Relaxed structures from a DFT study of the gas-phase protolysis TaH3Cp2 + CH3C(O)OH → TaH3(CH3C(O)O)Cp + CpH

They can include metastable forms and fragments. Learned potentials proposed many of the starting structures.

A free molecule (7 C, 11 H, 2 O and 1 Ta atoms, singlet), relaxed in ωB97X-D3(BJ):
21
pbc="F F F"
Ta -0.23 -0.491 0.154
C 1.986 1.808 2.665
H 2.56 1.121 3.303
H 2.651 2.49 2.122
H 1.317 2.388 3.32
C 1.144 1.017 1.713
O 1.06 1.31 0.481
O 0.461 0.019 2.125
C -0.033 -1.02 -2.181
H 0.86 -1.493 -2.583
C -1.183 -1.697 -1.68
H -1.325 -2.774 -1.647
C -2.127 -0.717 -1.265
H -3.118 -0.913 -0.863
C -1.545 0.563 -1.485
H -2 1.524 -1.241
C -0.258 0.372 -2.057
H 0.456 1.159 -2.296
H 1.235 -1.394 -0.153
H -1.619 -1.073 1.06
H -0.293 -2.197 0.509

The reactants' complex (12 C, 17 H, 2 O and 1 Ta atoms, singlet), relaxed in ωB97X-D3(BJ):
32
pbc="F F F"
Ta 0.904 0.047 0.973
C 0.217 1.418 2.82
H 0.803 1.48 3.734
C 0.353 2.261 1.681
H 1.07 3.072 1.567
C -0.638 1.879 0.73
H -0.815 2.354 -0.232
C -1.351 0.776 1.256
H -2.15 0.242 0.744
C -0.822 0.491 2.551
H -1.168 -0.291 3.225
C 2.26 -1.713 0.095
H 3.265 -1.507 -0.266
C 1.067 -1.689 -0.685
H 1.004 -1.471 -1.749
C -0.021 -1.999 0.164
H -1.066 -2.028 -0.14
C 0.5 -2.245 1.47
H -0.081 -2.524 2.349
C 1.908 -2.087 1.424
H 2.6 -2.232 2.25
H 2.403 0.909 0.619
H 2.122 0.138 2.217
H 1.064 0.761 -0.632
C -2.275 0.512 -4.033
H -1.666 0.095 -4.848
H -3.252 0.015 -3.998
H -2.404 1.586 -4.236
C -1.557 0.329 -2.719
O -2.003 -0.279 -1.77
O -0.356 0.921 -2.72
H 0.089 0.78 -1.843
